First-principles data

We ran HSE12 on Al2Pt5Mg(100) surface (I4/mmm, no. 139) (6.0 Å film) and found that its theoretical electronic band gap is 0.0 eV.
We ran mBJ on Sn5CGe4 (I-4) and found that its theoretical electronic band gap is 0.0 eV.
When CuCsF3 (P4/mbm, no. 127) is calculated with vdW-DF-cx, the theoretical electronic band gap is 0.0 eV.
When Ni7AgAu4In4 (P-43m) is calculated with DFT-PBEsol, the theoretical electronic band gap is 0.0 eV.
When Sn2ZnNi4Y(11-20) surface (R-3m, no. 166) (6.3 Å film) is calculated with HISS, the theoretical electronic band gap is 0.0 eV.
When AlInAsSb(110) surface (Pmn21, no. 31) (15.0 Å film) is calculated with optB86b-vdW, the theoretical electronic band gap is 0.8 eV.
When HfZr5C2P2 (Amm2) is calculated with DFT-HSE06, the theoretical electronic band gap is 0.0 eV.
When NiMoB (P4/nbm) is calculated with DFT-r2SCAN, the theoretical electronic band gap is 0.0 eV.
We ran DFT-HSE06 on SnNi6Se2(100) surface (I4mm, no. 107) (3.6 Å film) and found that its theoretical electronic band gap is 0.0 eV.
We ran LDA (VWN) on the (100) surface of LuPb2 (I4/mmm) (5.8 Å film) and found that its theoretical electronic band gap is 0.0 eV.
We ran DFT-HSE06 on a (100) film of YRu2GeSi (about 8 Å thick, with Fe for the outermost Ru) and found that its theoretical electronic band gap is 0.0 eV.
We ran DFT-HSE06 on SrAgBi (F-43m) and found that its theoretical electronic band gap is 0.0 eV.
When thortveitite-type calcium pyroarsenate (C2/m, no. 12) is calculated with DFT-HSE06, the theoretical electronic band gap is 5.8 eV.
When AlIn8(100) surface (I4/mmm, no. 139) (10.1 Å film) is calculated with DFT-HSE06, the theoretical electronic band gap is 0.0 eV.
When TiZr2O6(100) surface (P42/mnm, no. 136) (7.1 Å film) is calculated with DFT (LDA), the theoretical electronic band gap is 2.7 eV.
We ran DFT-HSE06 on Cu4Au3Rh(100) surface (C2/m, no. 12) (8.0 Å film) and found that its theoretical electronic band gap is 0.0 eV.
We ran DFT (LDA) on Au2SbTe(11-20) surface (R-3m, no. 166) (6.1 Å film) and found that its theoretical electronic band gap is 0.0 eV.
When Fe2Zr2Sc2Si3Ge (Cm, no. 8) is calculated with DFT-HSE06, the theoretical electronic band gap is 0.0 eV.
We ran DFT-PBEsol on Hf2C(001) surface (Fd-3m, no. 227) (13.8 Å film) and found that its theoretical electronic band gap is 0.0 eV.
When the (110) surface of RuPtP (F-43m) (11.8 Å film) is calculated with DFT (LDA), the theoretical electronic band gap is 0.0 eV.
We ran HISS on orthorhombic GaLuO3 and found that its theoretical electronic band gap is 6.8 eV.
When Ba2AgO4 (I4/mmm) is calculated with DFT (LDA), the theoretical electronic band gap is 0.0 eV.
We ran HSE06+D3 on a sheet of TeSe2 (C2/m) (1 layer) and found that its theoretical electronic band gap is 2.1 eV.
When a (100) surface slab of SnLa2Se5 (about 12 Å thick (on the ordered crystal's own axes), with S for the outermost Se) is calculated with DFT-HSE06, the theoretical electronic band gap is 0.0 eV.
When Hg2Cd2MgS5 (I-4m2, no. 119) is calculated with DFT-HSE06, the theoretical electronic band gap is 1.7 eV.
We ran DFT-HSE06 on Mg6Ba6As5PH6 (P31m, no. 157) and found that its theoretical electronic band gap is 2.5 eV.
When the (110) surface of FeRh2In (Fm-3m) (4.4 Å film) is calculated with HSE12s, the theoretical electronic band gap is 0.0 eV.
When IrMg2Si2(100) surface (P4/mbm, no. 127) (6.2 Å film) is calculated with DFT-HSE06, the theoretical electronic band gap is 0.0 eV.
When Zn2Cd3MgTe5S (Cm, no. 8) is calculated with DFT-r2SCAN, the theoretical electronic band gap is 1.0 eV.
We ran DFT-HSE06 on NiV2Si2 (C2/m, no. 12) and found that its theoretical electronic band gap is 0.0 eV.
When Ga2Co2Sr (P4/nmm, no. 129) is calculated with DFT-HSE06, the theoretical electronic band gap is 0.0 eV.
We ran DFT-PBEsol on a (101) surface slab of ZnMo2Ti3 (about 9 Å thick ({310} on the underlying cubic axes)) and found that its theoretical electronic band gap is 0.0 eV.